Stillinger-Weber (force field) predicts that HgZn4Se4Te (space group Imm2) (+1.2% biaxial strain in the (001) plane) has an atomic volume of 25 Å^3/atom.